Simulation summary

the aqueous cleavage of the Ge-Ge bond of GeH(GeH3)2-GeH3 (a cluster model of germanium) by water (3 further explicit waters, in pure water, direct path with no adduct) was studied in LC-ωPBE-D3(BJ)/SMD//B3LYP-D4 (remark: this method missed its lab check), where its free energy of the pre-reaction complex with respect to the isolated reactants at 25 °C equals 16.1 kJ/mol, its Gibbs energy of the first intermediate relative to the separated reactants (with the bond broken and a new group on the center, 25 °C) equals 176.7 kJ/mol, its Gibbs energy of the 2nd intermediate with respect to the infinitely separated reactants at 25 °C (bond ruptured, new group attached to the centre) equals 170.7 kJ/mol and its ΔG of the product complex vs. separated reactants (25 °C) equals 42.7 kJ/mol. Within ωB97M-V/C-PCM//B3LYP-D4, the aqueous cleavage of the Si-Si bond of SiH2(OH)-Si(SiH3)3 (a cluster model of silicon) by water (3 further explicit waters, in pure water, direct path with no adduct) (remark: this method missed its lab check) is found to have a free energy of the pre-reaction complex with respect to the isolated reactants at 25 °C of 16.7 kJ/mol, a first-step activation free energy measured from the separated reactants (Si–O formation with Si–Si scission and H transfer, 25 °C) of 84.9 kJ/mol, a free energy at 25 °C of the bond-cleaved intermediate with a new group on the centre, relative to the isolated reactants of 58.4 kJ/mol and a ΔG of the product complex vs. separated reactants (25 °C) of -69.4 kJ/mol. Within r2SCAN-D4/SMD//B3LYP-D4, the aqueous cleavage of the Si-H bond of Si-H at a corner of a ten-atom cage cut from silicon and capped with H, as on a (111) face (a cluster model of silicon) by OH⁻ (1 M etchant, 3 more waters treated explicitly, associative channel) (remark: this method missed its lab check) is found to have a free energy of the pre-reaction complex with respect to the isolated reactants at 25 °C of 29.4 kJ/mol, a free energy of the Si–O bond-forming transition state TS1 relative to the isolated reactants at 25 °C of 59.3 kJ/mol, a free energy of the adduct intermediate relative to the isolated reactants at 25 °C of 35.3 kJ/mol, a G(TS2) − G(separated reactants) for Si–H cleavage with 2 H transfers at 25 °C of 80.8 kJ/mol and a ΔG of the product complex vs. separated reactants (25 °C) of -61.7 kJ/mol. Within LC-ωPBE-D3(BJ)/SMD//B3LYP-D4, the aqueous oxidation of the Si-Si bond of SiH2(OH)-SiH2PH2 (a cluster model of phosphorus-doped silicon) by peracetic acid (3 additional explicit water molecules, 1 M etchant, stepwise oxidation) (remark: this method missed its lab check) is found to have a free energy of the pre-reaction complex with respect to the isolated reactants at 25 °C of 15.5 kJ/mol, a free energy of the adduct intermediate relative to the isolated reactants at 25 °C of 82.0 kJ/mol, a ΔG(isolated reactants → TS2) at 25 °C (Si-O forms while Si-Si and O-O break in TS2) of 100.0 kJ/mol and a ΔG of the product complex vs. separated reactants (25 °C) of -515.3 kJ/mol.